hexagonal germanium(IV) oxide, antimony interstitial migration, path: the lowest for long-range travel along one line, charge +3 | r2SCAN meta-GGA (remark: a rival form or path lies close; not checked against measurements) | migration barrier at a hydrostatic volume change of -1.5%: 0.879 eV | migration barrier at a hydrostatic volume change of +1.5%: 0.850 eV | migration barrier at -2% biaxial strain in the (001) plane: 0.923 eV | migration barrier at +2% biaxial strain in the (001) plane: 0.809 eV | migration barrier at -1% strain under uniaxial stress along [100] in the most favourable orientation: 0.920 eV | migration barrier at +1% strain under uniaxial stress along [100] in the most favourable orientation: 0.866 eV